Computed values

formula, symmetry, method, result
Al2BN3, C2, r²SCAN, ΔE_f -1.17 eV atom⁻¹
ScHfPt6, R-3m, r²SCAN, shear modulus of elasticity 95 GPa; E-modulus 251 GPa